Calculated properties

* amorphous In-Ga-Zn oxide (In:Ga:Zn = 3:1:2), Zn atom (neighbours O at 1.91, 1.92, 1.96 and 2.02 Å; nearest metal In at 3.08 Å), defect-free, quenched sample 5: LAK ΔSCF on r2SCAN geometries (remark: not checked against measurements; a learned potential made the glass) core-electron binding energy shift ΔCEBE of Zn 2p from the Zn mean in the defect-free film -0.28 eV
* low quartz (SiO2), fluorine interstitial paired with a fluorine interstitial, charge -1, spin 1/2, about C1 symmetry, nucleus: O with 2 Si at 1.61 to 1.62 Å, 2.61 Å from the atom with the most spin: r2SCAN on HSE06 geometries (remark: this charge is never the stable one; HSE06, which gave the structure, may spread the hole too far; in a test radical the isotropic part was over 25% off the all-electron value) ¹⁷O Fermi contact term -11.6 MHz, oxygen-17 anisotropic hyperfine constant b, defined by A∥ = a + 2b -5.29 MHz
* low-density amorphous structure of InGaZnO4 at 4.75 grams per cubic centimetre, In atom (neighbours O at 2.07, 2.08, 2.12, 2.17 and 2.22 Å; nearest metal Ga at 2.84 Å; 5.06 Å from the defect) at an O vacancy (charge +1; the missing O was bonded to 1 In and 2 Ga; nearest metals In at 1.7 Å, Ga at 1.8 Å, Ga at 2.3 Å, Ga at 3.2 Å and Ga at 3.6 Å): LAK on r2SCAN geometries (remark: not checked against measurements; a learned potential made the glass; the isotropic part lacks core polarization; this form is never the stable one in HSE06) ¹¹⁵In isotropic hyperfine coupling constant 260 MHz, ¹¹⁵In hyperfine coupling tensor principal component (smallest in magnitude) 253 MHz, ¹¹⁵In hyperfine interaction along the principal axis of second-strongest coupling 254 MHz, ¹¹⁵In hyperfine interaction along the principal axis of strongest coupling 273 MHz
* amorphous In-Ga-Zn oxide (In:Ga:Zn = 1:1:4), O atom (bonded to 1 In and 3 Zn; 2.98 Å from the defect) at an O vacancy holding one H (charge -1; as H on metal; the missing O was bonded to 1 In and 2 Zn; nearest metals Zn at 1.9 Å, Zn at 1.9 Å, In at 2.5 Å, Zn at 3.0 Å and Ga at 3.1 Å): r2SCAN (remark: not checked against measurements; a learned potential made the glass; metals trap two of the electrons, and in HSE06 such forms are almost never as stable as charge +1; includes a lasting rearrangement of the glass; without the cell's charged background, about 0.2 eV higher per unit of positive charge; with the core hole its sign may differ) O 1s BE shift (initial state only) vs. mean O BE of the defect-free film -0.45 eV, initial-state O 1s core-level shift (CLS) from the same atom's binding energy in the pristine structure -0.10 eV
* m-HfO2, cobalt interstitial, net spin 0 μB at charge -1 and 1 μB at charge -2: DD-r2SCAN (remark: one charge is never the lowest (negative U)) total mass-weighted distortion ΔQ (-1/-2) 6.80 amu^½ Å, largest atom displacement on changing charge state, -1/-2 0.84 Å
* clean (111) surface of copper, RuO4 adsorbed on a full inhibitor layer of HCOOH (bound by HCOOH → CHO2* + ½ H2; 6.7 per nm²), 1.48 nm² cell, gas at 10 Pa: transition-state theory on optB88-vdW//r2SCAN+rVV10 (remark: not checked against measurements; the inhibitors move aside, over an unknown barrier; with estimated vibrations) common logarithm of the fraction of sites occupied by the intact molecule at equilibrium at 250 °C, disregarding reactions -2.3
* gaseous 1,3,5-C6H3F3⁺, doublet, cation of: 1,3,5-trifluorobenzene: ωB97X-D3(BJ) minimum F atomic spin population (Hirshfeld) 0.01, maximum Hirshfeld Nα − Nβ on one F atom 0.08, lowest Hirshfeld spin population on one C atom that bears no H 0.03, highest Hirshfeld spin population on one C atom that bears no H 0.22, lowest CH group spin population (Hirshfeld) 0.07, highest Hirshfeld spin population on one CH group 0.45
* 4H-SiC, oxygen interstitial, 4H polytype, charge +1, spin 1/2, about Cs symmetry, nucleus: Si with 4 C at 1.81 to 1.87 Å, 1.81 Å from the atom with the most spin, mean of 2 alike: DD-PBE0 on HSE06 geometries Voronoi spin population of the atom 0.008 electrons
* RuO(OH)* + H* -> RuO* + H2O* on Ru (10-11): harmonic transition-state theory on r2SCAN+rVV10//rev-vdW-DF2 (remark: the same calculation in rev-vdW-DF2 missed its lab check on barriers; the saddle is only one stage's, and another may be higher; DFT didn't follow the whole path) log10 of the forward rate constant in s⁻¹ at 200 °C, per site at unit coverages -0.1, log10 of the forward rate constant in s⁻¹ at 300 °C, per site at unit coverages 2.3, log10 of the forward rate constant in s⁻¹ at 400 °C, per site at unit coverages 4.1, log10 kb (s⁻¹ per site, unit coverages) at 300 °C 10.9
* a-Al2O3 slab with 7.2 surface OH per nm², reaction [C4H12NSi]* + Mo(CO)6 → [C4H12NSi]Mo(CO)5* + CO at a full inhibitor layer of bis(dimethylamino)dimethylsilane (bound by SiMe2(NMe2)2 + H* → SiC4H12N* + C2H7N; 1.8 per nm²), 1.11 nm² cell: rev-vdW-DF2//r2SCAN+rVV10 (remark: not checked against measurements; an unconfirmed saddle; one patch of a glass that a learned potential made; the slab has a lower form) transition-state energy relative to the separated reactants 1.41 eV, activation energy from the adsorbed state 1.84 eV
* bare TiN(100), reaction C5H7O2* + H2O → Hacac + OH* at a full inhibitor layer of acetylacetone (enol) (bound by Hacac → C5H7O2* + ½ H2; 3.4 per nm²), 1.78 nm² cell: RPBE//r2SCAN+rVV10 (remark: r2SCAN+rVV10 missed its lab check on layers' densities and losses) ΔE_rxn (separated reactants → adsorbed products) 0.71 eV, ΔE_rxn (separated reactants → separated products) -1.07 eV, byproduct desorption energy, E_des -1.78 eV
* RuHCl(CO)3* + H* → RuCl(CO)3* + H2* on Al-terminated RuAl(100): optB88-vdW//rev-vdW-DF2 (remark: this method puts whole depositions too far uphill) ΔE_rxn (species adsorbed separately) 0.40 eV
* stepped Mo(321) with one top-plane Mo atom replaced by Zn: rev-vdW-DF2 (remark: this method missed its lab check on pure metals) E_f(Zn_Mo) with respect to solid Zn and Mo -0.89 eV, E_seg (vs. equivalent site 4.0 Å deep, negative when this site is preferred) -1.44 eV
* AlAs (space group F-43m), C on Al's site at the intrinsic stacking fault on (111), charge +1: r2SCAN net atomic charge of C from Bader analysis, site nearest the fault plane -0.80 e, nearest-neighbour distance of C at the site closest to the fault plane 2.109 Å, Bader charge of C far from the fault -0.80 e, shortest interatomic distance to C at a site far from the fault 2.111 Å
* freestanding (111)-oriented Hf0.5Zr0.5O2 thin film 5 cation layers thick, cut from the ferroelectric orthorhombic Pca2_1 phase, polar axis c, Hf and Zr in alternate planes, with 2 × (F⁻ added on the positive face and O replaced by F on the negative face) per 45 Å² cell: r2SCAN+rVV10 (remark: not checked against measurements; includes the effect of the field from its faces' net charge; it may have no barrier to the lower form; only metastable) area-normalized excess energy ΔE/2A (average of both faces, relative to the crystal and free HF and H2O at 0 K) 0.666 J/m², E_form referenced to monoclinic P21/c bulk and free molecular HF and H2O at 0 K 227.5 meV per cation, energy change relative to the clean slab per surface charge pair added, with HF uptake and H2O release (negative if favourable) -2.822 eV, excess energy over the most stable geometry identified for the same slab 26 meV per cation
* m-ZrO2 (P21/c), clamped to the polar phase's (011) plane at +3% biaxial strain, in its own lowest orientation: r2SCAN+rVV10 theoretical density 6.043 g/cm3, effective polar optical phonon frequency 331 cm⁻¹